- tantalum disilicide (space group P6_222), B at a vacancy trap on the Si sublattice, B coordinated by 7 Si and 5 Ta, vacancy formation energy included, B from B2H6 releasing H2, removed Si referenced to elemental Si: r²SCAN+rVV10 on rescaled r²SCAN geometries (remark: not checked against measurements) E_sol (no ZPE) 1.47 eV, solution energy including r2SCAN zero-point energy 1.08 eV
- TaC (space group Fm-3m), Sc on Ta's site, rich limits set by the pure elements or spontaneous vacancies, ignoring other compounds: PBEsol on r²SCAN geometries (remark: not checked against measurements) heat of solution of bulk scandium at the Ta-rich limit -1.91 eV, heat of solution of bulk scandium at the C-rich limit -2.34 eV
- cobalt monosilicide (space group P2_13), Cl_{i} center, stablest site, Cl surrounded by 2 Co and 2 Si atoms, host Si shifted off lattice sites, Cl reservoir: Cl2 gas: DFT-r2SCAN (remark: not checked against measurements; the small cell strains the interstitial, raising its energy) E_sol (no ZPE) 8.89 eV, E_sol (with ZPE) 8.95 eV
- Os (space group P63/mmc), Pt on Os's site: DFT-r2SCAN (remark: not checked against measurements) dissolution energy of Pt, referenced to bulk Pt 0.51 eV
- interstitial Ir in amorphous HfAl2O5, q = +3 e, Fermi level in mid-gap, arithmetic mean over the global-minimum sites of the cells: DFT-r2SCAN (remark: not checked against measurements; a learned potential made the glass; the glass settled further in some cells) dissolution energy relative to bulk Ir 4.91 eV, formation energy with μ_Ir set to the energy of an isolated Ir atom -2.19 eV
- rhodium aluminide (space group Pm-3m), I at a vacancy trap on the Al sublattice, I coordinated by 8 Rh and 6 Al, vacancy formation energy included, I from HI releasing H2, removed Al referenced to elemental Al: PBEsol on rescaled r²SCAN geometries (remark: not checked against measurements) E_sol (no ZPE) 6.10 eV, solution energy including r2SCAN zero-point energy 6.11 eV
- titanium monosilicide (space group Pnma), Cr_{Ti} center: optB86b-vdW on r²SCAN geometries (remark: not checked against measurements) defect formation energy of dissolved Cr, chemical potentials fixed by bulk Cr and bulk Ti 1.83 eV
- an extra Sb atom in organosilicate glass (SiCOH) with one methyl group to three Si, charge +1, Fermi level at mid-gap, mean over cells' lowest sites: DD-PBE0 on r²SCAN geometries (remark: not checked against measurements; the glass is a bond-switching model) formation energy with μ_Sb set to the energy of an isolated Sb atom 0.05 eV
- titanium carbide (space group Fm-3m), P at a vacancy trap on the Ti sublattice, P in a 4C shell, host C pushed off the lattice, vacancy formation included, source PH3, product H2, removed Ti as the pure element: RPBE on rescaled r²SCAN geometries (remark: not checked against measurements) E_sol (no ZPE) 4.71 eV, solution energy including r2SCAN zero-point energy 4.57 eV
- tantalum nitride (space group P-62m), Os_{N} center, rich limits from the elemental reference phases or the onset of spontaneous vacancy formation, neglecting secondary compound phases: optB86b-vdW on r²SCAN geometries (remark: not checked against measurements; may not be converged with the cell's size) heat of solution of bulk osmium at the Ta-rich limit 6.06 eV, heat of solution of bulk osmium at the N-rich limit 8.74 eV
- diniobium nitride (space group P-31m), F at a vacancy trap on the N sublattice, energetically preferred N site, F adjacent to 6 Nb, includes forming the vacancy, F2 gas as the fluorine source, removed atom going to pure nitrogen: r²SCAN+rVV10 on rescaled r²SCAN geometries (remark: not checked against measurements) E_sol (no ZPE) 1.93 eV, solution energy including r2SCAN zero-point energy 1.94 eV
- Ru2Al3 (space group I4/mmm), Mg on Ru's site, rich limits set by the pure elements or spontaneous vacancies, ignoring other compounds: RPBE on r²SCAN geometries (remark: not checked against measurements) heat of solution of bulk magnesium at the Ru-rich limit 1.94 eV, heat of solution of bulk magnesium at the Al-rich limit 0.25 eV